Computed values

TM run on PbCdSn2Se4 (space group Fmmm) finished: density of states within about 0.4 eV of the Fermi level = 0.090 states/eV per atom
HSEsol run on Nb3Mn5Co3Al (space group P3m1) finished: density of states within about 0.4 eV of the Fermi level = 0.671 states/eV per atom
TPSS run on TiCo6Ge6 (space group P6/mmm), -1.5% uniaxial strain along [0001] finished: density of states within about 0.4 eV of the Fermi level = 0.690 states/eV per atom
DFT (PBEsol) run on MnGaGe (space group P4/nmm), spins alternating (110) planes finished: density of states within about 0.4 eV of the Fermi level = 0.714 states/eV per atom, largest spin moment on one atom = 1.497 μB, energy relative to the ferromagnetic start = 61.21 meV per Mn atom; vs experiment: MnGaGe (Cu2Sb type, P4/nmm): ordered moment = 1.66 μB (for Mn, M(I) site)